{"formula": "monolayer GaS on a polar monolayer of CuBiP2S6", "case": "√3×√3 on 1×1 cells, rotated by 30°, the polar layer strained to fit, the polar layer's dipole away from GaS, which lies on its side without the Cu", "xc": "rev-vdW-DF2", "remark": "not checked against measurements", "vdW gap d_vdW (atomic plane to atomic plane) [Å]": 3.120, "V(top vacuum) − V(bottom vacuum) [V]": -0.281}
{"formula": "4H-silicon carbide", "case": "Ge-Ti pair (Ge_{Si}–Ti_{Si}), Si_h–Si_k site pair, M(q = 0) = 0 μ_B, M(q = -1) = 1 μ_B", "xc": "DD-r2SCAN", "remark": "the pair isn't bound at some charges; such barriers missed their lab check, and real ones can be far lower", "classical electron capture barrier at charge 0 from the configuration coordinate diagram [eV]": 0.00, "Marcus activation energy for electron capture by the defect in charge state 0 [eV]": 0.00}
{"formula": "Ga-Zn-O in the amorphous phase (Ga:Zn at. ratio 5:1)", "case": "Ga atom (bonded to 5 O; 3.57 Å from the defect) at interstitial H (charge -1; as H on metal; nearest metals Ga at 1.5 Å, Zn at 2.1 Å, Ga at 2.5 Å, Ga at 2.8 Å and Ga at 2.9 Å)", "xc": "r2SCAN meta-GGA", "remark": "such values missed their lab check; a learned potential made the glass; usually not the lowest form at this charge", "⁷¹Ga quadrupole coupling C_Q (eQV_zz/h) [MHz]": -17.5, "electric field gradient asymmetry parameter": 0.29}
{"formula": "shorted metal-insulator-metal capacitor with CoAl(110) electrodes and a wurtzite AlN(0001) dielectric", "case": "8 cation planes thick, CsCl-type CoAl strained to fit the film, abrupt single-domain model, polarized from bottom to top, with one N vacancy in the outermost layer at the top interface, one per 42 Å², neutral cell", "xc": "r2SCAN+rVV10", "remark": "not checked against measurements", "number of electrons donated by the defect to the bottom electrode's own atoms (Bader analysis)": -0.13, "defect-to-top-electrode electron transfer (Bader, electrode atoms only)": 0.48}
{"formula": "Ge-Si bond oxidation in an aqueous medium with H2O2 as the oxidizing agent (SiGe represented by a GeH2(SiH3)-SiH3 cluster)", "case": "extra explicit H2O: 2, etchant: 1 mol/L, reaction type: multistep oxidation", "xc": "DLPNO-CCSD(T)/CBS//B3LYP-D4 plus ωB97M-V/SMD solvation", "remark": "this method missed its lab check; ωB97M-V's barriers for Ge and SiGe are far above those from measured etch rates", "Gibbs free energy barrier at 25 °C (largest rise from the reactants or any preceding minimum) [kJ mol⁻¹]": 142.0, "log10 of the Eyring rate constant per bond (s⁻¹) at 25 °C and 1 M etchant": -12.1}
{"formula": "cubic platinum dialuminide", "sg": "Fm-3m", "case": "fluorite phase, (001)[100] shear deformation with the remaining strain components free to relax", "xc": "RPBE", "remark": "past the first instability in r2SCAN", "true shear stress at a shear strain of 8.8% [GPa]": 2.85}
{"formula": "N_Si + H near the Si4O5N2/Si(001) interface", "case": "located in Si, interface 1 at a distance of 2.1 Å", "xc": "HSE06 hybrid DFT", "remark": "one site in one model; the passivant doesn't stay bonded at the defect", "M_tot (spin) for charge state +1 [Bohr magnetons]": 1, "highest Hirshfeld atomic spin density, on Si, q = +1 [Bohr magnetons]": 0.48}
{"formula": "monoclinic hafnium dioxide", "sg": "P2_1/c", "case": "Sr-Zr pair (Sr_{Hf}–Zr_{Hf}), charge -1, spin 1/2, about C1 symmetry, nucleus: Zr with 7 O at 1.94 to 2.29 Å, part of the defect, 3.84 Å from the atom with the most spin", "xc": "DD-PBE0 on HSE06 geometries", "quadrupole interaction constant eQV_zz/h for zirconium-91 [MHz]": 36.9, "net unpaired spin inside the atomic Voronoi polyhedron [electrons]": 0.000}
{"formula": "single hydrogen atom substituted into the rhodium lattice 3.7 Å beneath the (100) face", "case": "H at the side of the vacancy, vacancy formation included", "xc": "RPBE on rescaled rev-vdW-DF2 geometries", "remark": "the same calculation in rev-vdW-DF2 missed its lab check on pure metals", "substitutional formation energy of H on the Rh site relative to ½ H2(g) and bulk Rh [eV]": 1.75}
{"formula": "diamond cubic silicon", "case": "Au-Sn pair (Au_{Si}–Sn_{Si}), lowest-energy configuration for each charge state", "xc": "HSE06 hybrid DFT", "remark": "the spin is unsure", "relaxation volume in charge state +1 with the Fermi level at the valence band maximum [Å^3]": 13.6, "charge-state +1 relaxation volume, Fermi level pinned to the conduction band edge [Å^3]": 10.8, "biaxial strain coefficient of the defect formation energy ((001) plane, tensile positive), lowest value over all orientations, charge state +1, Fermi energy at the valence-band edge [meV/%]": -166, "max. slope of formation energy vs. (001) biaxial tensile strain across orientational variants of the defect, q = +1, E_F = VBM [meV/%]": 16, "minimum ∂E_form/∂ε over orientations, uniaxial tension along [110] with lateral relaxation, charge state +1, Fermi level at E_v [meV/%]": -130, "max ∂E_form/∂ε for [110] uniaxial stress, tension positive, maximum taken over orientations, charge state q = +1, ε_F = VBM [meV/%]": 20}
{"formula": "rhombohedral Bi2Se3", "sg": "R-3m", "case": "Co on Bi's site", "xc": "r2SCAN+rVV10", "remark": "this charge state isn't settled", "net atomic charge of Co from Bader analysis, defect charge state 0 [e]": 0.70}
{"formula": "bare iridium (111) substrate", "case": "band of the rock of CH3 bonded to Ga (mixed with the rock of CH3 bonded to Ir; the highest in wavenumber of 3 such; one mode per cell) at the reacting site after the step GaMe3 → GaMe2* + Me*, slab model with a cell area of 1.0 nm²", "xc": "rev-vdW-DF2", "remark": "not checked against measurements; the product may have lower forms", "infrared intensity per cell for polarization perpendicular to the surface [km/mol]": 22}
{"formula": "amorphous indium gallium zinc oxide with an atomic ratio of In:Ga:Zn = 3:1:1", "case": "O atom (bonded to 3 In and 1 Ga; 2.88 Å from the defect) at an O vacancy with one H 4.0 Å away (charge -1; as H on metal; the missing O was bonded to 2 In and 2 Zn; the metals nearest to the vacant site are Ga at 1.6 Å, In at 1.6 Å, Zn at 2.1 Å, Ga at 3.2 Å and Zn at 3.4 Å)", "xc": "HSE06 on r2SCAN geometries", "remark": "such values missed their lab check; a learned potential made the glass; it may ionize in a larger cell; metals trap two of the electrons, and in HSE06 such forms are almost never as stable as charge +1", "C_Q (e²qQ/h) of ¹⁷O [MHz]": -1.90}
{"formula": "gaseous n-C3F7", "case": "name: heptafluoropropyl radical", "xc": "binary-encounter-Bethe (BEB) theory on G0W0 levels//ωB97X-D3(BJ)", "remark": "this method missed its lab check", "peak electron-impact total ionization cross section (TICS) [Å²]": 12.3}
{"formula": "Al(CH3)2 on Al/Sc-terminated Al3Sc(111) with 8.6 preadsorbed Cl atoms/nm²", "case": "periodic surface cell of 1.16 square nanometres", "xc": "rev-vdW-DF2", "remark": "the layer rearranges into a higher form than its reference, and a lower one may exist", "r(Al–C) within the adsorbate [Å]": 1.95, "r(C–H) within the adsorbate [Å]": 1.10}
{"formula": "wurtzite aluminum nitride", "case": "Sc-N pair (Sc_{Al}–N_{i}), defect charge +1, Cs point symmetry", "xc": "r2SCAN meta-GGA", "N–N bond length at the defect [Å]": 1.258, "total spin moment m_spin [Bohr magnetons]": 2}
{"formula": "gaseous MnCp(C2H4)(CO)2", "case": "name: dicarbonyl(cyclopentadienyl)(ethylene)manganese", "xc": "r2SCAN-D4//ωB97X-D3(BJ)", "remark": "not checked against measurements; the double hybrid and the other functionals disagree", "adiabatic ionisation energy [eV]": 7.07, "AEA (anion consists of loosely bound fragments) [eV]": 0.32}
{"formula": "a Ga dangling bond (backed by three N) near the interface of Al2O3 on Al0.25Ga0.75N(0001)", "case": "0.9 Å into the Al0.25Ga0.75N from interface 1, the Ga face, (0001), of Al0.25Ga0.75N against Al2O3, total charge 0, reaction: Ga• + HCl → Ga-Cl + H", "xc": "r2SCAN+rVV10", "remark": "one path at one site in one model; not checked against measurements", "reaction energy from isolated reactants to isolated products [eV]": 1.21}
{"formula": "amorphous In-Ga-Zn oxide (In:Ga:Zn = 2:1:3)", "case": "O atom (bonded to 2 In and 2 Zn; 2.60 Å from the defect) at interstitial H (charge +1; as a hydroxyl; nearest metals Zn at 2.4 Å, Zn at 2.4 Å, In at 2.5 Å, In at 2.6 Å and In at 2.7 Å)", "xc": "r2SCAN meta-GGA", "remark": "not checked against measurements; a learned potential made the glass; without the cell's charged background, about 0.2 eV higher per unit of positive charge; with the core hole its sign may differ", "initial-state O 1s core-level shift (CLS) from the mean O binding energy in the defect-free film [eV]": 0.05, "initial-state contribution to the O 1s binding energy shift, referenced to the same atom with no defect present [eV]": 0.03}
{"formula": "AlCl3 on Al/Ni-terminated NiAl(110) + 1.2 iPr-dad/nm² precoverage", "case": "1.64 nm² cell, iPr-dad: 1,4-diisopropyl-1,4-diazabutadiene", "xc": "rev-vdW-DF2", "net QTAIM charge on the adsorbate [e]": -0.32, "Δφ on adsorption [eV]": 0.52, "highest unscaled harmonic adsorbate frequency ω_max [cm^-1]": 448}
{"formula": "amorphous indium gallium zinc oxide with an atomic ratio of In:Ga:Zn = 1:4:1", "case": "Ga atom (bonded to 4 O; 3.02 Å from the defect) at interstitial H (charge +1; as a hydroxyl; nearest metals Ga at 2.3 Å, Ga at 2.4 Å, Ga at 2.7 Å, Ga at 3.0 Å and Ga at 3.0 Å)", "xc": "LAK on r2SCAN geometries", "remark": "such values missed their lab check; a learned potential made the glass", "⁷¹Ga quadrupole coupling C_Q (eQV_zz/h) [MHz]": 12.2}
{"formula": "RuOF4 + AlI3 → RuOF3I + AlFI2 (gas-phase ligand exchange)", "xc": "transition-state theory with Eckart tunneling on PBE0-D3(BJ)//ωB97X-D3(BJ)", "remark": "not checked against measurements; in ωB97M-V at 300 °C it's limited by collisions, so only an upper bound; overstated, as the saddle lies below the reactants", "log₁₀[k_∞(100 °C)/(cm³ molec⁻¹ s⁻¹)]": -9.7, "log₁₀[k_∞(200 °C)/(cm³ molec⁻¹ s⁻¹)]": -9.7, "log₁₀[k_∞(300 °C)/(cm³ molec⁻¹ s⁻¹)]": -9.6, "log₁₀[k_∞(400 °C)/(cm³ molec⁻¹ s⁻¹)]": -9.6}
{"formula": "tetragonal tantalum trialuminide", "sg": "I4/mmm", "case": "one excess Ta atom, on the Al sublattice, displacing the host Al, D0_22 type", "xc": "LAK + defect scattering theory", "remark": "not checked against measurements; only the initial slope, as a whole at.% may add far less; may not be converged with the cell's size; a host atom left its site as it relaxed; spin-orbit coupling would change it", "orientationally averaged specific residual resistivity (dilute limit) [μΩ cm per at.%]": 155}
{"formula": "orthorhombic hafnium disilicide", "sg": "Cmcm", "case": "freestanding nanowire (growth direction [100], diameter 1.48 nm), longitudinal transport at 300 K, one 39-atom Hf13Si26 unit per period", "xc": "PBEsol on rescaled r2SCAN geometries", "remark": "not checked against measurements; partly reconstructed from the ideal cut; very sensitive to the Fermi level", "ballistic Landauer conductance at μ − E_F = -0.2 eV [G₀]": 5.02, "ballistic Landauer conductance at μ − E_F = -0.1 eV [G₀]": 4.08, "ballistic Landauer conductance at μ − E_F = +0.1 eV [G₀]": 5.85, "ballistic Landauer conductance at μ − E_F = +0.2 eV [G₀]": 6.07}